Computed values

Task: estimate the r²SCAN result for Zr₂CrAg in #139.
Answer: density 7.07 g/cm³, ΔE vs. competing phases 198 meV atom⁻¹, cohesive energy per atom 4.31 eV/atom and density of states at the Fermi level 0.69 per eV per atom